Computed values

## Ba8Bi5Te in I-4
HISS results
density of states N(E) averaged over approximately E_F ± 0.4 eV: 0.612 states/eV per atom